Calculated properties

We ran RPBE-D3//r²SCAN+rVV10 on CH2F2 adsorbed on Si(100)-(2×1), with one H on each dimer atom (coverage 0.85 per nm², intact) (remark: not checked against measurements) and found that its binding energy to the surface (negative if bound) is -0.12 eV.
When SiMe3(NMe2) adsorbed on Co(0001), with a full layer of H in fcc hollows (intact molecule, surface coverage 1.19 nm^-2) is calculated with r²SCAN+rVV10 (remark: not checked against measurements), the binding energy to the surface (negative if bound) is -0.64 eV.
We ran ωB97M-V//r²SCAN+rVV10 on Co(CO)<sub>3</sub>(NO) adsorbed on the hydroxylated (0001) surface of α-Al<sub>2</sub>O<sub>3</sub>, with 15.3 bridging OH groups per nm² (intact molecule, surface coverage 0.73 nm^-2) (remark: not checked against measurements) and found that its binding energy to the surface (negative if bound) is -0.53 eV.
When H<sub>2</sub>O on bare t-W<sub>2</sub>N(001) (β-Mo<sub>2</sub>N structure type) (intact molecule, surface coverage 0.68 nm^-2) is calculated with rev-vdW-DF2 (remark: the same calculation in r2SCAN+rVV10 missed its lab check; the surface is metastable, as it has a lower form), the binding energy to the surface (negative if bound) is -0.93 eV.